{"formula": "CuNa2O2Tl", "sg": "I4/mmm, tetragonal", "xc": "hybrid DFT (HSE06)", "calculated minimum vertical gap between the valence and conduction bands [eV]": 0.74}
{"formula": "BeS2Zn", "sg": "I-42d, tetragonal", "xc": "hybrid DFT (HSE06)", "calculated minimum vertical gap between the valence and conduction bands [eV]": 4.12}
{"formula": "AcCuSe2", "sg": "P21/c, monoclinic", "xc": "hybrid DFT (HSE06)", "calculated minimum vertical gap between the valence and conduction bands [eV]": 1.91}
{"formula": "CdSe4Y2", "sg": "P2/c, monoclinic", "xc": "r2SCAN+rVV10", "calculated minimum vertical gap between the valence and conduction bands [eV]": 2.26}
{"formula": "CoAsS", "sg": "Pmn21", "xc": "hybrid DFT (HSE06)", "calculated minimum vertical gap between the valence and conduction bands [eV]": 1.77}
{"formula": "Ca3NCl3", "sg": "Pm-3m", "xc": "hybrid DFT (HSE06)", "calculated minimum vertical gap between the valence and conduction bands [eV]": 2.52}
{"formula": "Br5InSTi", "sg": "P-1, triclinic", "xc": "hybrid DFT (HSE06)", "calculated minimum vertical gap between the valence and conduction bands [eV]": 2.68}
{"formula": "Li3GaN2 (lithium gallium nitride)", "sg": "Ia-3, cubic", "xc": "hybrid DFT (HSE06)", "calculated minimum vertical gap between the valence and conduction bands [eV]": 3.76, "expt.": "optical gap 4.15 eV (Li3AlN2 type, 298 K, optical absorbance and photoacoustic)"}